Formula & Symmetry & Case & Method & Remark & Result \\
\hline
lithium manganese iodide Li$_2$MnI$_5$ & Cm, monoclinic & neutral vacant Li site (VLi), 32-atom supercell, referenced to the pure elements & r2SCAN meta-GGA & - & E$_{form}$ 3.36 eV \\
SnGeO4 & Pmmm & (001) surface, 9.8 Å film & HSE03 & - & computed lowest direct bandgap 2.400 eV \\
Y-Rh-Zn compound Y$_6$RhZn & C2/m, monoclinic & - & HSE06 hybrid DFT & - & D(E) averaged from about 0.4 eV below to about 0.4 eV above E$_F$ 0.941 states/eV per atom \\
sodium thorium silver selenide Na$_2$ThAg$_2$Se$_4$ & C2/m, monoclinic & (001) face, 13.9 Å thin film & HISS & - & computed VBM–CBM gap 2.42 eV \\
scandium zinc nitride Sc$_3$ZnN & Imma, orthorhombic & neutral vacant Sc site (VSc) (13-fold site), 30-atom supercell, referenced to the pure elements & DFT (PBEsol) & - & E$_{form}$ 3.16 eV \\
Ag3Cu4 & Fmmm & - & r2SCAN meta-GGA & doubtful & D(E) averaged from about 0.4 eV below to about 0.4 eV above E$_F$ 0.297 states/eV per atom \\
Zr-Ta-Cr compound Zr$_3$TaCr$_8$ & Cm, monoclinic & Mo substituting for Zr (MoZr) (next to 12 Cr, 3 Ta and 1 Zr), on 1 of 9 sublattice sites & HSE06 hybrid DFT & doubtful: it includes the strain energy of another functional's geometry & substitutional energy 0.44 eV \\
(100) AgPS surface & Pnma, orthorhombic & 17.7 Å thin film & MS-B86bl & - & VBM depth below vacuum 4.46 eV \\
Mg-Au-Ag-Al compound MgAu$_2$AgAl$_2$ & P$\bar{3}$m1, trigonal & (10$\bar{1}$0) face, 3.9 Å thin film & r2SCAN meta-GGA & - & γ$_{surf}$ 1.17 J m-2 \\
titanium selenide Ti$_2$Se$_3$ & P2$_1$/m, monoclinic & - & PET-OMat-S (machine-learned potential) & without LO-TO splitting & top zone-centre optical mode 311 cm^-1 \\
Sc-Zr-Ru-In compound ScZrRuIn & P4mm, tetragonal & - & PET-MAD-S 1.6 (machine-learned potential) & - & lowest Γ-point phonon frequency excluding acoustic modes (imaginary reported as negative) 81.29 cm^-1 \\
Sr3CaZn2 & P4/mmm & (110) surface, 5.5 Å film & HSE06 hybrid DFT & doubtful: it includes the strain energy of another functional's geometry & γ$_{surf}$ 0.44 J m-2 \\
ThCr2Si2-type LaCo$_2$Si$_2$ & I4/mmm, tetragonal & Ni substituting for Co (NiCo), on 1 of 10 sublattice sites & r2SCAN meta-GGA & - & substitutional energy -0.49 eV \\
rubidium potassium silver telluride RbKAg$_2$Te$_2$ & P$\bar{3}$m1, trigonal & (11$\bar{2}$0) face, 11.8 Å thin film & r2SCAN meta-GGA & - & computed VBM–CBM gap 1.68 eV \\
Ba-Ag compound Ba$_5$Ag & P4/mmm, tetragonal & - & OFR2 & - & D(E) averaged from about 0.2 eV below to about 0.2 eV above E$_F$ 1.406 states/eV per atom \\
Ba$_2$Zn$_2$SiSn & P$\bar{6}$m2, hexagonal & Eu substituting for Ba (EuBa), on 1 of 8 sublattice sites & DFT (PBEsol) & - & D(E) averaged from about 0.4 eV below to about 0.4 eV above E$_F$ 0.715 states/eV per atom; spin polarization near E$_F$ 46.49 %; net spin magnetisation per cell 7.165 Bohr magnetons; maximum spin magnetic moment on a single atom 6.856 Bohr magnetons \\